Calculated properties

At the HSE06+D3(BJ)//r2SCAN+rVV10 level, 2-atom Pt cluster on H-covered Si(100)-(2×1), each dimer atom bearing one H (most stable isomer identified, with any surface reaction) (remark: the same calculation in r2SCAN+rVV10 missed its lab check; an atom lies within the surface; the lowest form lies wholly beneath the top layer; it reacts with the surface, and a lower structure may well be missing) shows a −E_form per atom of the adsorbed cluster, relative to isolated adatoms (positive = stable) of 0.11 eV.